{"compound": "(101)-oriented RbPb2F5 surface", "space_group": "I4/mcm", "method": "r2SCAN+rVV10", "surface energy [J/m^2]": 0.25}
{"compound": "Ti5S8", "space_group": "C2/m", "system": "(11-1) surface", "method": "DFT-r2SCAN", "surface energy [J/m^2]": 0.40}
{"compound": "TlBiTe2 (thallium bismuth telluride)", "space_group": "R-3m", "method": "r2SCAN+rVV10", "incompressibility [GPa]": 35}
{"compound": "RbH3P2O6", "space_group": "P-1", "method": "r2SCAN+rVV10", "incompressibility [GPa]": 25}
{"compound": "Sr2Bi", "space_group": "I4/mmm", "method": "DFT-r2SCAN", "E_form [eV per atom]": -0.94}
{"compound": "cadmium thiogallate (CdGa2S4)", "method": "r2SCAN+rVV10", "incompressibility [GPa]": 46}
{"compound": "Mg2FeH6 (magnesium iron hydride)", "space_group": "Fm-3m", "method": "DFT-r2SCAN", "H2 release energy [eV per molecule]": 0.96, "weight fraction released as H2 in the first step [%]": 5.47}
{"compound": "ZnGa2GeN4", "space_group": "I-42m", "method": "AFQMC on cohesion (against r2SCAN)", "AFQMC correction to E_coh [eV per atom]": 0.09}